Simulation summary

formula & system & theory & remark & ΔBE(Ru 3d5/2) vs. the substrate peak [eV] & Ru 3d5/2 initial-state shift vs. the substrate line [eV] & final-state (screening) contribution to the Ru 3d5/2 binding energy shift from the substrate line [eV] \\
\hline
RuAl(110) (clean surface) & surface Ru atom (bonded to H, 6 Al and 4 Ru, and to Si of the adsorbate; 0.1 Å above the adsorbate-free surface's top heavy atom; one of 2 alike) beside reacted SiH3(NEt2) (split into C4H11NSi (on Al and Ru) and 2 × H (on Ru)), adsorbate coverage of 1.00 per nm² & r2SCAN ΔSCF on r2SCAN+rVV10 geometries & its lab check passed, but had no case like this; other products may be lower & 0.28 & 0.20 & 0.08 \\